DFT results

Crystal & Space group & System & Functional & Remark & Result \\
\hline
ZnBi2MnO6 & R3, #146 & Hg incorporated on the Zn sublattice, 1 in 4 & LDA & - & total magnetization of the cell 12 μB; maximum spin magnetic moment on a single atom 2.569 μB \\
wurtzite InAs & P63mc & Bi substituting for In, 1 in 18 & r²SCAN & doubtful & total magnetization of the cell 0.230 μB; maximum spin magnetic moment on a single atom 0.025 μB \\
wurtzite-derived MgGeN2 & - & Bi incorporated on the Mg sublattice, 1 in 8 & r2SCAN+rVV10 & - & total magnetization of the cell 1 μB; maximum spin magnetic moment on a single atom 0.188 μB \\
CsSrBiBr6 & P312, #149 & neutral missing Br atom, 27-atom cell & r2SCAN+D4 & - & total magnetization of the cell 1 μB; maximum spin magnetic moment on a single atom 0.422 μB \\
NbSe2I2 & - & neutral Nb vacancy in a sheet, 30-atom cell & vdW-DF-cx & doubtful & total magnetization of the cell 0.000 μB; maximum spin magnetic moment on a single atom 0.001 μB \\
CsRbSn2O3 & R-3m, #166 & neutral missing Sn atom, 28-atom cell & r²SCAN & doubtful: the moment doesn't fit the electron count, so bands are partly filled on this k-mesh & total magnetization of the cell 1.482 μB; maximum spin magnetic moment on a single atom 0.112 μB \\
La2OS2 & Ibam, #72 & neutral missing O atom, 30-atom cell & r²SCAN & doubtful: the moment doesn't fit the electron count, so bands are partly filled on this k-mesh & total magnetization of the cell 0.892 μB; maximum spin magnetic moment on a single atom 0.050 μB \\
CaGeO3 & C2/c, #15 & neutral Ca antisite on the Ge site, 40-atom cell & HSE06 & doubtful: two programs disagree under PBEsol & total magnetization of the cell 2 μB \\
GaAl3As4 & P3m1 & Sn substituting for Ga (site 2 of 2), 25% Sn & r²SCAN & doubtful: the moment doesn't fit the electron count, so bands are partly filled on this k-mesh & total magnetization of the cell 0.714 μB; maximum spin magnetic moment on a single atom 0.157 μB \\
CoTeBr & Cm, #8 & neutral missing Co atom, 36-atom cell & r2SCAN+rVV10 & - & total magnetization of the cell 1 μB; maximum spin magnetic moment on a single atom 0.399 μB \\
RbNaTeBr6 & P312, #149 & neutral interstitial Rb, 27-atom cell & WC & - & total magnetization of the cell 1 μB; maximum spin magnetic moment on a single atom 0.102 μB \\
Li2MoOF5 & Cm, #8 & neutral interstitial Cu atom, 27-atom cell & r2SCAN+D3(BJ)-ATM & - & total magnetization of the cell 4 μB; maximum spin magnetic moment on a single atom 1.028 μB \\
LN-type ZnTiO3 & - & Cr incorporated on the Ti sublattice, 1 in 8 & vdW-DF2 & - & total magnetization of the cell 2 μB; maximum spin magnetic moment on a single atom 1.805 μB \\
NaTaO3 & Cmcm & neutral O vacancy (site 3 of 3), 40-atom cell & r²SCAN & doubtful: the moment doesn't fit the electron count, so bands are partly filled on this k-mesh & total magnetization of the cell 1.339 μB; maximum spin magnetic moment on a single atom 0.129 μB \\
sphalerite-type CdSe & - & In incorporated on the Cd sublattice, 1 in 16 & HSE06 & doubtful & total magnetization of the cell 0.999 μB \\
BaOsTeO6 & P312, #149 & neutral missing O atom, 27-atom cell & PBEsol & - & total magnetization of the cell 4.002 μB; maximum spin magnetic moment on a single atom 1.381 μB \\
HfMoO4 & Cmmm, #65 & neutral missing O atom (next to 1 Hf and 2 Mo), 24-atom cell & r2SCAN+D3(BJ)-ATM & - & total magnetization of the cell 8.004 μB; maximum spin magnetic moment on a single atom 1.252 μB \\
La3SbO3 & C2/m, #12 & Ge incorporated on the Sb sublattice, 16.7% Ge & LC-ωPBE & doubtful: a missing or small moment may come from starting with too little spin, or none & total magnetization of the cell 0.000 μB; maximum spin magnetic moment on a single atom 0.000 μB \\
W3VS5Se3 & P3m1, #156 & neutral interstitial H atom, 36-atom cell & HISS & - & total magnetization of the cell 2 μB; maximum spin magnetic moment on a single atom 0.797 μB \\
Al4PAsSb2 & R3m, #160 & neutral missing Al atom (next to 1 P and 3 Sb), 32-atom cell & r2SCAN+rVV10 & doubtful: the moment doesn't fit the electron count, so bands are partly filled on this k-mesh & total magnetization of the cell 0.814 μB; maximum spin magnetic moment on a single atom 0.225 μB \\
Be2ZnSe3 & Cc & As substituting for Se (site 1 of 3), 1 in 18 & HLE17 & - & total magnetization of the cell 0.996 μB; maximum spin magnetic moment on a single atom 0.326 μB \\
rock-salt YN & Fm-3m & Ag substituting for Y, 1 in 16 & PBEsol & doubtful & total magnetization of the cell 0.206 μB; maximum spin magnetic moment on a single atom 0.029 μB \\
Cd7Se6Te & I-4m2, #119 & As incorporated on the Se sublattice (site 2 of 3), 1 in 12 & HSE06 & doubtful: a missing or small moment may come from starting with too little spin, or none & total magnetization of the cell 0.000 μB; maximum spin magnetic moment on a single atom 0.000 μB \\
ScAlN2 & P3m1, #156 & Ge incorporated on the Al sublattice (site 1 of 2), 1 in 8 & LDA & doubtful & total magnetization of the cell 0.440 μB; maximum spin magnetic moment on a single atom 0.064 μB \\